Task: estimate the transition-state theory with Eckart tunneling on r²SCAN-D4//ωB97X-D3(BJ) result for the homogeneous gas-phase silylation step TaCl5 + SiHCl3 → Ta(SiCl3)Cl4 + HCl (remark: not checked against measurements).
Answer: base-10 logarithm of the limiting high-pressure rate constant k∞ in cm³ molecule⁻¹ s⁻¹ at 100 °C -35.2, base-10 logarithm of the limiting high-pressure rate constant k∞ in cm³ molecule⁻¹ s⁻¹ at 200 °C -30.9, base-10 logarithm of the limiting high-pressure rate constant k∞ in cm³ molecule⁻¹ s⁻¹ at 300 °C -28.1 and base-10 logarithm of the limiting high-pressure rate constant k∞ in cm³ molecule⁻¹ s⁻¹ at 400 °C -26.1

Task: estimate the DFT (PBEsol) result for La-doped rutile TiO2 with 2 La replacing Ti and 1 O vacancy per 8 formula units (lowest arrangement found, (110) film at 0% biaxial strain, space group P1, the ideal rutile cell's axes a ≤ b, single domain at 0 K and fixed strain) (remark: the same calculation in r2SCAN+rVV10 missed its lab check; the rutile cell is partly reconstructed; for one orientation of the dopants; undoped rutile TiO2 comes out much too soft).
Answer: orientationally averaged static dielectric constant 27.2, through-thickness static relative permittivity 13.9, εa(0) 23.6, b-axis static k value 24.3 and static relative permittivity along the c axis 33.7

Q: What does rev-vdW-DF2//r²SCAN+rVV10 give for the reaction Mo(CO)6 → Mo(CO)5* + CO at a full inhibitor layer of butanoic acid (bound by nPrCOOH + OH* → C4H7O2* + H2O; 3.4 per nm²), less one molecule per cell, on amorphous SiO2 film surface with an areal OH density of 4.1/nm² (1.45 nm² cell) (remark: not checked against measurements; one patch of a glass that a learned potential made; the slab has a lower form)?
A: The transition-state energy referenced to the reactants at infinite separation is 0.68 eV, the activation energy from the adsorbed state is 1.31 eV, the ETS(inhibited) − ETS(uninhibited), each at its best site is 0.16 eV, the reaction energy to the adsorbed products, relative to the separated reactants is 0.12 eV and the overall reaction energy, separated reactants to separated products is 0.24 eV.

Task: estimate the PBEsol molecular dynamics result for one impact of a neutral 25 eV He atom on clean W(100) (incident along the normal, on a line that passes 1.46 Å from W at the top and 1.59 Å from W at the top, slab at 0 K) (remark: not checked against measurements; the slab relaxed to another structure in this functional; one trajectory, not a mean).
Answer: kinetic energy retained by the reflected helium 12.08 eV and scattered He energy normalized to its incident energy 48.3 %